monoclinic ordered Sn$_{0.3}$Ge$_{0.3}$Si$_{0.4}$ in Cm, #8 by LDA => calculated HOMO-LUMO gap 0.096 eV
monoclinic As$_{8}$Mo$_{2}$NbTa in Pm, #6 by HSE06 => calculated electronic band gap 0.0 eV
hexagonal Ge$_{2}$Mo in P6$_{2}$22, #180, (0001) slab, 13.5 Å thick film by MACE-MPA-0 (machine-learned potential) => surface energy γ 1.1 J/m²
triclinic AgF$_{12}$Nb$_{2}$ in P$\bar{1}$, #2, atomically thin sheet, 1 layer thick by HSE06+D3(BJ) => N(E) within ~0.2 eV of E$_{F}$ 0.373 states/eV per atom
orthorhombic InPd$_{8}$Sn$_{2}$ in Immm, #71, neutral Sn-site vacancy (VSn), pure-element reservoirs, 33-atom supercell by SevenNet-l3i5 (machine-learned potential) => formation energy E$_{f}$ 3.1 eV
tetragonal HgMgP$_{4}$Si$_{2}$ in I$\bar{4}$, #82 by mBJ => reciprocal of the direction-averaged inverse hole effective mass 0.842 m₀
hexagonal LaMgPd in P$\bar{6}$2m, #189 by PBEsol => enthalpy of formation -0.6 eV/atom
trigonal Mo$_{2}$N$_{4}$TiV in P3m1, #156, (11$\bar{2}$0) slab, 7.0 Å thick film by PBEsol => surface energy γ 2.7 J/m²
tetragonal Ir$_{2}$PdTi$_{3}$ in P4/mmm, #123, neutral Pd on the Ir site (PdIr), pure-element reservoirs, 24-atom supercell by r²SCAN => formation energy E$_{f}$ 0.8 eV
delta-Cr by BEEF-vdW => N(E) within ~0.4 eV of E$_{F}$ 0.854 states/eV per atom
rock-salt PbTe in Fm$\bar{3}$m, #225, substitutional Pt on the Pb site (PtPb), 1/16 substitution by PET-OMat-S (machine-learned potential) => substitution energy 1.6 eV
cubic Co$_{3}$CrS$_{4}$ in P$\bar{4}$3m, #215 by r²SCAN => N(E) within ~0.4 eV of E$_{F}$ 0.920 states/eV per atom
rhombohedral BeS$_{3}$Te$_{2}$Zn$_{4}$ in R3m, #160 by EV93 => calculated electronic band gap 1.1 eV
GeMn$_{2}$, thin (10$\bar{1}$0)-oriented layer, slab thickness of about 14 Å by LDA => magnetic moment per atom 1.2 μB per atom
tetragonal SSiY$_{2}$ in I4$_{1}$/amd, #141, (110) slab, 9.9 Å thick film by optB88-vdW => N(E) within ~0.2 eV of E$_{F}$ 0.492 states/eV per atom
tetragonal LuO$_{4}$P in I4$_{1}$/a, #88, (001) slab, 13.7 Å thick film by WC (remark: doubtful: it includes the strain energy of another functional's geometry) => surface energy γ 0.9 J/m²
tetragonal MgPd$_{2}$Y in P4/mmm, #123 by r²SCAN => N(E) within ~0.4 eV of E$_{F}$ 0.390 states/eV per atom
Ta2NbW5 in I4/mmm, (100) surface, 11.3 Å film by PBEsol (remark: doubtful) => N(E) within ~0.2 eV of E$_{F}$ 0.649 states/eV per atom
trigonal BGa$_{4}$InP$_{6}$ in P3m1, #156, substitutional Sn on the P site (SnP) (site 5 of 6), 1/24 substitution by r2SCAN+rVV10 (remark: doubtful) => substitution energy 2.5 eV
monoclinic MnS$_{4}$Sn in P2/m, #10 by rVV10 => mean interlayer distance 5.510 Å
Mn4FeAl5 in P4/mmm, neutral Al vacancy (site 1 of 3), 40-atom cell by BEEF-vdW (remark: doubtful) => total magnetic moment per cell 39.67 Bohr magnetons
HFeO2 in P1 by revPBE0 => calculated maximum gap around the Fermi energy 4.125 eV, calculated HOMO-LUMO gap 4.125 eV, max. atomic spin moment m$_{s}$ 4.194 Bohr magnetons [experiment: HFeO2 (α (goethite), Pnma): ordered moment 4 μB (for Fe)]
orthorhombic Ag$_{2}$CdS$_{2}$Se$_{2}$Si in Fmm2, #42 by optB88-vdW => calculated maximum gap around the Fermi energy 0.434 eV, calculated HOMO-LUMO gap 0.434 eV
Mg2Ag2In, (100) film, about 8 Å thick (on the ordered crystal's own axes), with Cu for the outermost Ag by PBEsol (remark: doubtful) => N(E) within ~0.2 eV of E$_{F}$ 0.374 states/eV per atom
orthorhombic Cs$_{2}$SiZn in Cmcm, #63 by vdW-DF3-opt1 (remark: doubtful: it includes the strain energy of another functional's geometry) => enthalpy of formation -0.1 eV/atom
SiBiTe3 in P-31m by r2SCAN+rVV10 => m$_{e}$* 0.26 m₀
orthorhombic PdSi$_{2}$Zr$_{2}$ in Immm, #71 by SevenNet-0 (machine-learned potential) => lowest optical phonon frequency at Γ (imaginary shown as negative) 97.56 cm-1
Mo2S3Te in C2/m, sheet, 2 layers by LDA => reciprocal of the direction-averaged inverse hole effective mass 2.606 m₀
orthorhombic CaMnOS in Cmc2$_{1}$, #36 by PBEsol (remark: not the ground state) => lowest optical phonon frequency at Γ (imaginary shown as negative) 76.28 cm-1
CaPbCu2As2F2 in Imma by r²SCAN => mean nearest-neighbour (NN) distance of lead for a coordination number of 4 2.612 Å
NNiSiY, thin (100)-oriented layer, slab thickness of about 7 Å, indexed in the ordered cell, Ni atoms nearest the surface replaced with Co by LDA => N(E) within ~0.2 eV of E$_{F}$ 0.442 states/eV per atom
orthorhombic Ca$_{2}$MgO$_{3}$ in Immm, #71, (001) slab, 9.8 Å thick film by rMS-RPBEl (remark: doubtful: it includes the strain energy of another functional's geometry) => surface energy γ 1.3 J/m²